First-principles data

LaCuNb$_{2}$O$_{7}$Cl [No. 55] / DFT (r2SCAN) / m*$_{h}$,b 2.9 m_0 / hole effective mass along the a axis 16 m_0 / m$_{h}$* (∥ c) 27 m_0
Na$_{3}$Ba$_{3}$Sb$_{2}$As [No. 189] / r²SCAN+rVV10 / calculated direct band gap with SOC 1.01 eV